Computed values

We ran r²SCAN on HSE06 geometries on Mo on Hf's site in monoclinic HfO2 (P21/c) (charge -3, spin 1/2, about C1 symmetry, nucleus: O with 3 Hf at 2.09 to 2.19 Å and 1 Mo at 2.17 Å, 2.17 Å from the atom with the most spin) (remark: this charge is never the stable one; in a test radical the isotropic part was over 25% off the all-electron value) and found that its ¹⁷O Fermi contact term is -1.18 MHz and its anisotropic part b of the ¹⁷O hyperfine interaction (A∥ = a_iso + 2b) is -3.28 MHz.
When the carbon–hydrogen complex (C_Al–Hᵢ) in corundum (aluminum(III) oxide) (charge -1, spin 1/2, about C1 symmetry, nucleus: O with 1 C at 1.40 Å and 3 Al at 1.83 to 2.20 Å, 1.4 Å from the atom with the most spin) is calculated with DD-PBE0 on HSE06 geometries (remark: this charge is never the stable one), the ¹⁷O Fermi contact term is -22.9 MHz, the anisotropic part b of the ¹⁷O hyperfine interaction (A∥ = a_iso + 2b) is -15.3 MHz, the oxygen-17 quadrupole coupling constant (QCC) is -7.98 MHz and the spin density integrated over the atom's Voronoi cell is 0.077 electrons.
We ran r²SCAN on HSE06 geometries on ruthenium at the zinc position in wurtzite zinc monoxide (charge +3, spin 1/2, about Cs symmetry, nucleus: O with 1 Ru at 1.77 Å and 2 Zn at 2.17 Å, 1.77 Å from the atom with the most spin) (remark: in a test radical the isotropic part was over 25% off the all-electron value) and found that its ¹⁷O Fermi contact term is -20.1 MHz and its anisotropic part b of the ¹⁷O hyperfine interaction (A∥ = a_iso + 2b) is -25.9 MHz.
We ran HSE06 on boron at the silicon position in quartz (silicon(IV) oxide) (P3₂21) (charge +1, spin 1, about C2 symmetry, nucleus: O with 2 Si at 1.59 to 1.63 Å, 2.61 Å from the atom with the most spin, mean of 2 alike) (remark: a lower, rearranged state exists; HSE06, which gave the structure, may spread the hole too far) and found that its ¹⁷O Fermi contact term is -2.37 MHz, its anisotropic part b of the ¹⁷O hyperfine interaction (A∥ = a_iso + 2b) is -4.59 MHz, its oxygen-17 quadrupole coupling constant (QCC) is -5.50 MHz, its electric field gradient asymmetry parameter is 0.34, its spin density integrated over the atom's Voronoi cell is 0.049 electrons and its s-projected spin magnetization within the atom's PAW sphere is 0.001 electrons.
We ran DD-PBE0 on HSE06 geometries on Cu on Ti's site in tetragonal SrTiO3 (I4/mcm) (charge -2, spin 1/2, about C1 symmetry, nucleus: O with 1 Ti at 1.81 Å, 1 Cu at 2.10 Å and 4 Sr at 2.59 to 2.87 Å, 2.1 Å from the atom with the most spin, mean of 2 alike) (remark: some of the distortion may be the host's own) and found that its ¹⁷O Fermi contact term is -7.21 MHz, its anisotropic part b of the ¹⁷O hyperfine interaction (A∥ = a_iso + 2b) is -2.79 MHz, its oxygen-17 quadrupole coupling constant (QCC) is -0.45 MHz and its spin density integrated over the atom's Voronoi cell is 0.011 electrons.
We ran DD-PBE0 on HSE06 geometries on the nitrogen–vacancy complex (N_O–V_O) in beta-gallium sesquioxide (charge 0, spin 1/2, on the O site with 3 Ga at a mean 1.91 Å and the O site with 4 Ga at a mean 2.01 Å, about Cs symmetry, nucleus: O with 3 Ga at 1.84 to 1.95 Å, 1.85 Å from the atom with the most spin, mean of 2 alike) (remark: this charge is never the stable one) and found that its ¹⁷O Fermi contact term is -51.7 MHz, its anisotropic part b of the ¹⁷O hyperfine interaction (A∥ = a_iso + 2b) is -10.3 MHz, its oxygen-17 quadrupole coupling constant (QCC) is 6.69 MHz and its spin density integrated over the atom's Voronoi cell is 0.063 electrons.
When antisite silicon on the hafnium sublattice in hafnon (hafnium(IV) silicate) (charge -1, spin 1/2, about C1 symmetry, nucleus: O with 1 Si at 1.61 Å and 1 Hf at 2.02 Å, 2.52 Å from the atom with the most spin) is calculated with PBEsol on HSE06 geometries, the ¹⁷O Fermi contact term is -19.4 MHz, the anisotropic part b of the ¹⁷O hyperfine interaction (A∥ = a_iso + 2b) is -4.72 MHz, the oxygen-17 quadrupole coupling constant (QCC) is -3.01 MHz and the spin density integrated over the atom's Voronoi cell is 0.037 electrons.
When copper at the titanium position in anatase titanium(IV) oxide (I4₁/amd) (charge +2, spin 5/2, about Cs symmetry, nucleus: O with 1 Cu at 2.01 Å and 2 Ti at 2.08 to 2.16 Å, 2.01 Å from the atom with the most spin, mean of 2 alike) is calculated with DD-PBE0 on HSE06 geometries (remark: a lower, rearranged state exists), the ¹⁷O Fermi contact term is -15.8 MHz, the anisotropic part b of the ¹⁷O hyperfine interaction (A∥ = a_iso + 2b) is -22.2 MHz, the oxygen-17 quadrupole coupling constant (QCC) is -11.9 MHz and the spin density integrated over the atom's Voronoi cell is 0.998 electrons.
We ran DD-PBE0 on HSE06 geometries on a magnesium–oxygen divacancy (V_Mg–V_O) in rock-salt magnesium monoxide (charge +1, spin 1/2, about C4v symmetry, nucleus: O with 6 Mg at 2.08 to 2.14 Å, 2.95 Å from the atom with the most spin, mean of 4 alike) and found that its ¹⁷O Fermi contact term is -2.61 MHz, its anisotropic part b of the ¹⁷O hyperfine interaction (A∥ = a_iso + 2b) is -4.16 MHz, its oxygen-17 quadrupole coupling constant (QCC) is -0.68 MHz and its spin density integrated over the atom's Voronoi cell is 0.022 electrons.
We ran HSE06 on a vacancy of O in HfZrO4 (Pc) (polar orthorhombic phase, Hf and Zr in alternate (001) planes, charge -1, spin 1/2, on the O site with 2 Hf and 2 Zr at a mean 2.19 Å, about C1 symmetry, nucleus: O with 2 Hf at 2.11 to 2.23 Å and 2 Zr at 2.15 to 2.25 Å, 2.15 Å from the atom with the most spin) and found that its ¹⁷O Fermi contact term is -3.72 MHz, its anisotropic part b of the ¹⁷O hyperfine interaction (A∥ = a_iso + 2b) is -2.35 MHz, its oxygen-17 quadrupole coupling constant (QCC) is -1.45 MHz, its electric field gradient asymmetry parameter is 0.48, its spin density integrated over the atom's Voronoi cell is 0.035 electrons and its integrated p spin density inside the atomic PAW sphere is 0.004 electrons.
When copper at the silicon position in sinoite (disilicon dinitride oxide) (charge -1, spin 1, about C1 symmetry, nucleus: O with 1 Si at 1.59 Å and 1 Cu at 1.82 Å, 1.82 Å from the atom with the most spin) is calculated with HSE06, the ¹⁷O Fermi contact term is -23.4 MHz, the anisotropic part b of the ¹⁷O hyperfine interaction (A∥ = a_iso + 2b) is -6.06 MHz, the oxygen-17 quadrupole coupling constant (QCC) is -3.40 MHz, the electric field gradient asymmetry parameter is 0.07, the spin density integrated over the atom's Voronoi cell is 0.119 electrons and the s-projected spin magnetization within the atom's PAW sphere is 0.006 electrons.
When the nitrogen–oxygen complex (N_C–O_C) in 4H-carborundum (4H polytype, charge 0, spin 1/2, on the hexagonal site of C and the quasi-cubic site of C, about Cs symmetry, nucleus: O with 2 Si at 1.66 Å, part of the defect, 2.4 Å from the atom with the most spin) is calculated with DD-PBE0 on HSE06 geometries (remark: this charge is never the stable one), the ¹⁷O Fermi contact term is -57.1 MHz, the anisotropic part b of the ¹⁷O hyperfine interaction (A∥ = a_iso + 2b) is -11.8 MHz, the oxygen-17 quadrupole coupling constant (QCC) is -5.38 MHz and the spin density integrated over the atom's Voronoi cell is 0.085 electrons.
We ran HSE06 on the hydrogen–hydrogen complex (Hᵢ–Hᵢ) in m-zirconium(IV) oxide (charge +1, spin 1/2, about C1 symmetry, nucleus: O with 4 Zr at 2.14 to 2.29 Å, 2.14 Å from the atom with the most spin) (remark: this charge is never the stable one) and found that its ¹⁷O Fermi contact term is 1.28 MHz, its anisotropic part b of the ¹⁷O hyperfine interaction (A∥ = a_iso + 2b) is -6.37 MHz, its oxygen-17 quadrupole coupling constant (QCC) is -0.38 MHz, its electric field gradient asymmetry parameter is 0.75, its spin density integrated over the atom's Voronoi cell is 0.072 electrons and its integrated p spin density inside the atomic PAW sphere is 0.015 electrons.
When F on O's site next to a vacancy of Ge in rutile GeO2 (P42/mnm) (charge -2, spin 1/2, about Cs symmetry, nucleus: O with 2 Ge at 1.77 to 1.78 Å, 2.79 Å from the atom with the most spin, mean of 2 alike) is calculated with r²SCAN on HSE06 geometries (remark: in a test radical the isotropic part was over 25% off the all-electron value), the ¹⁷O Fermi contact term is -10.4 MHz and the anisotropic part b of the ¹⁷O hyperfine interaction (A∥ = a_iso + 2b) is -6.28 MHz.